Computed values

At the r²SCANh level, Sr3SnH2 (space group Cmcm) shows a theoretical least direct gap of 0.80 eV, a density of 3.92 g/cm³ and an energy above competing phases of 1 meV/atom. According to hybrid DFT (HSE06), AgAuBr2Cl2 (space group C2/c) has a theoretical least direct gap of 1.74 eV. At the hybrid DFT (HSE06) level, RbClO₃ (space group R3m) shows a theoretical least direct gap of 7.16 eV, a density of 2.99 g/cm³ and an energy above competing phases of 150 meV/atom. As measured, RbClO3 (R3m) has a density of 3.19 g/cm³ (hexagonal). At the hybrid DFT (HSE06) level, SrMoF₆ (space group Fm-3m) shows a theoretical least direct gap of 2.29 eV. According to hybrid DFT (HSE06), alpha-ZrI₂ has a theoretical least direct gap of 0.74 eV. Experimentally, it has a band gap of 0.1 eV (α (β-MoTe2 type), approximate, electrical). At the hybrid DFT (HSE06) level, chalcopyrite CuBSe₂ shows a theoretical least direct gap of 2.39 eV. At the r²SCAN+U+rVV10 level, kieserite-type MnSeO₄·H₂O shows a theoretical least direct gap of 2.74 eV. According to r²SCANh, MgBe₂H₆ (space group C2) has a theoretical least direct gap of 6.72 eV, a density of 0.95 g/cm³ and an energy above competing phases of 24 meV/atom.